DFT results

With HSE, we obtain for triclinic C₂₂H₂₀B₂F₈N₄ [P1̄, no. 2] a calculated least direct gap of 3.57 eV and a calculated band gap with spin-orbit coupling of 3.50 eV.